First-principles data

With PBEsol ΔSCF on HSE06+D3(BJ) geometries, we obtain for a Se atom (bonded to 3 W at 2.52 Å; 1.6 Å into the monolayer WSe2 from the interface) in a stack of amorphous Al2O3 on monolayer WSe2 (remark: atoms' shifts narrowly missed their lab check; one small model of the interface) a core-level Se 3d binding-energy shift (relative to the mean line inside the monolayer WSe2) of 0.01 eV, an initial-state part of the Se 3d shift (relative to the mean line inside the monolayer WSe2) of 0.01 eV and a final-state (screening) part of the Se 3d shift (relative to the mean line inside the monolayer WSe2) of 0.00 eV. Calculations on the Cl_Se–H_i complex in 2H-tungsten diselenide in P6_3/mmc (2H polytype, at the measured lattice, charge 0, atom: Se with 3 W at 2.50 to 2.54 Å, 3.8 Å from the defect) with PBEsol ΔSCF on r2SCAN geometries (remark: such values missed their lab check, which had only other elements) yield a Se 3d binding energy shift with respect to the pristine bulk of -0.11 eV. Calculations on a Se atom (bonded to 3 W at 2.51 to 2.53 Å and 1 Hf at 3.33 Å; 1.6 Å into the monolayer WSe2 from the interface) in a stack of amorphous HfO2 on monolayer WSe2 with r2SCAN ΔSCF on HSE06+D3(BJ) geometries (remark: atoms' shifts narrowly missed their lab check; one small model of the interface) yield a core-level Se 3d binding-energy shift (relative to the mean line inside the monolayer WSe2) of 0.22 eV. Calculations on the Se_Si defect in diamond cubic silicon in Fd-3m (charge +2, atom: Se with 4 Si at 2.51 Å, part of the defect) with r2SCAN ΔSCF (remark: such values missed their lab check, which had only other elements; one k-point can split like atoms by about 0.3 eV; less sure, as charge may have moved towards the hole) yield a Se 3d binding energy minus that of selenium substituting for silicon in charge state 0 of 1.36 eV and a final-state component of the Se 3d CLS (vs. Se_Si with q = 0) of 0.11 eV.